Simulation summary

1. aqueous Ge(SiH3)(OH)2-SiH3 + HF2⁻ reaction (Ge–Si cleavage, SiGe cluster model), 6 further explicit waters, etchant at 1 mol/L, associative path: r2SCAN-D4/SMD//B3LYP-D4 (remark: this method missed its lab check; no saddle was found, so a constrained structure stands in for it) Gibbs energy of activation Δ‡G for TS1 measured from the isolated reactants (formation of the Ge-F bond, 25 °C) 61.9 kJ mol⁻¹
2. As solute atom at the [001] symmetric tilt Σ5 (310) grain boundary in face-centred cubic Cu, substituting for Cu 2.7 Å from the boundary plane, one solute atom per 0.81 nm²: DFT-r2SCAN (remark: this method missed its lab check) segregation energy relative to a substitutional site in bulk Cu (negative = favorable segregation) -0.16 eV
3. fluorinated wurtzite ZnO (10-10) surface with an F coverage of 11.9 nm⁻², ligand transfer F* + B(NMe2)3 → NMe2* + BF(NMe2)2, which hands NMe2 to a top Zn atom (originally bonded to 4 F and 1 O), 1.34 nm² cell: rev-vdW-DF2//r2SCAN+rVV10 (remark: not checked against measurements; other bonds change too; the surface is metastable, as it has a lower form) E(adsorbed products) − E(separated reactants) -0.86 eV
4. a-GaZnO (Ga:Zn = 1:1), O atom (bonded to 2 Ga and 1 Zn; 2.93 Å from the defect) at interstitial H (charge -1; as a hydroxyl; nearest metals Zn at 2.4 Å, Ga at 2.5 Å, Ga at 2.6 Å, Zn at 2.6 Å and Ga at 2.9 Å): HSE06 on r2SCAN geometries (remark: such values missed their lab check; a learned potential made the glass; metals trap two of the electrons) NQCC C_Q for ¹⁷O 5.04 MHz
5. amorphous In-Zn oxide (In:Zn = 5:1), O atom (neighbours In at 2.08 Å (which has 5 O), Zn at 2.11 Å (4 O), In at 2.20 Å (5 O), In at 2.36 Å (6 O); 2.85 Å from the defect) at an O vacancy (charge 0; the missing O was bonded to 2 In and 1 Zn; nearest metals Zn at 1.7 Å, In at 2.1 Å, In at 2.5 Å, Zn at 2.7 Å and In at 3.0 Å): LAK on r2SCAN geometries (remark: such values missed their lab check; a learned potential made the glass; it may ionize in a larger cell) NQCC C_Q for ¹⁷O 3.36 MHz, quadrupolar asymmetry 0.65
6. hydroxylated bixbyite Y2O3(111), with 3.1 bridging OH per nm², adsorbed product of the step OH* + MeSO3H → O3SMe* + H2O, coverage 0.52 per nm²: r2SCAN on r2SCAN+rVV10 geometries (remark: the product may have lower forms) vacuum-level shift upon adsorption (vs. the adsorbate-free surface) -0.13 eV
7. bare ZrN(100), ordered monolayer of the carboxylic acid C5H10O2 (R-COOH → RCOO* + ½ H2, R = butyl), 3.18 molecules per nm², 1 per cell: optB88-vdW on rev-vdW-DF2 geometries (remark: not checked against measurements) energy of reaction per attached molecule starting from the unfunctionalised substrate and the gas (negative if downhill) -3.62 eV
8. hafnium zirconium oxide HfZrO4 (space group Pc), H_{i}-W_{Hf}, net spin 1 μB at charge -2 and 0 μB at charge -3, in a metastable form at charge -2: DD-r2SCAN (3-/2-) defect level above the top of the valence band 5.27 eV, (3-/2-) defect level below the bottom of the conduction band 1.06 eV
9. gas-phase dissociative ionization e⁻ + TeCl(NHtBu) → Te(NHtBu)⁺ + Cl + 2 e⁻: PBE0-D3(BJ)//ωB97X-D3(BJ) (remark: not checked against measurements; a ground state's spin is unsure) thermochemical reaction threshold ΔE(0 K) 10.24 eV
10. CH3CH(CH3)OH* → CH3C(CH3)OH* + H* step on an Ir(111) slab with 2.5 Me-amd per nm² already adsorbed, 1.61 nm² cell, Me-amd: N,N'-dimethylacetamidinate: optB88-vdW//rev-vdW-DF2 (remark: the same calculation in rev-vdW-DF2 missed its lab check on clean surfaces' barriers) intrinsic activation energy of the surface step, from the adsorbed reactant 1.10 eV
11. H–Si(100)(2×1) with one Si–H bond per dimer atom, band of the C-H stretch of CH bonded to two C and Ru (4 modes per cell) at the reacting site after the step Si-H* + Ru(EtCp)(dmpd) → Si-Ru(EtCp)* + Hdmpd (dmpd = 2,4-dimethylpentadienyl), 1.2 nm² cell: DFT-PBEsol (remark: the product may have lower forms) mean internuclear distance r of the bonds taking part in the stretch 1.092 Å
12. decomposition of the HCl adsorbate to Cl and H adatoms on nickel (111): harmonic transition-state theory on rev-vdW-DF2 (remark: this method missed its lab check on barriers; the path may rise further; only an estimate, as no saddle converged) log10(kf/s⁻¹) at 200 °C 12.3, log10(kf/s⁻¹) at 300 °C 12.5, log10(kf/s⁻¹) at 400 °C 12.6, base-10 logarithm of the per-site reverse rate constant in s⁻¹ at 300 °C and unit coverages -0.1, log10 of the fraction of gas-phase collisions with the surface that lead to reaction at 300 °C -0.1